Simulation summary

1. Br4I2K2Ta [P-1]: r2SCAN+rVV10 effective mass of holes in a direction inclined at 12° to [101] 2.0 m_0, hole mass 16° off the (010) normal 7.2 m_0, effective mass of holes in a direction inclined at 10° to [10−1] 30 m_0
2. C17H10Br2F2N6 [P21/m]: r2SCAN+rVV10 hole mass along the a-axis 0.88 m_0, hole effective mass along b 1.9 m_0, hole effective mass perpendicular to the ab plane 38 m_0
3. Cl4NaU [C2/m]: r2SCAN+rVV10 hole effective mass along b 3.4 m_0
4. C16H17NO4S2 [P-1]: r2SCAN+rVV10 hole mass along the a-axis 3.4 m_0
5. As2K4Pt [R-3m]: r2SCAN+rVV10 valence-band hole effective mass within the ab plane 2.0 m_0, hole effective mass along the c axis 7.8 m_0
6. F6K2RbSb [R3]: r2SCAN meta-GGA valence-band hole effective mass within the ab plane 19 m_0, hole effective mass along the c axis 9.6 m_0
7. NpO6PbPt [P-31c]: r2SCAN meta-GGA valence-band hole effective mass within the ab plane 3.1 m_0, hole effective mass along the c axis 1.2 m_0
8. NaLaZr2O6 [Imm2]: r2SCAN meta-GGA hole effective mass along the c axis 2.5 m_0, hole mass along the a-axis 2.6 m_0, hole effective mass along b 4.5 m_0